DFT results

| compound | symmetry | case | functional | remark | integrated spin density summed over all In sites [electrons] | integrated spin density summed over all Mg sites [electrons] | integrated spin density summed over all O sites [electrons] |
|---|---|---|---|---|---|---|---|
| bixbyite In$_2$O$_3$ | Ia$\bar{3}$ | Mg dopant on an In site, charge state 0, total spin 1/2, In site with CN = 6 (avg. In–O 2.19 Å), point group ≈ C2 | r2SCAN on HSE06 geometries | a lower, rearranged state exists | -0.02 | -0.01 | 1.03 |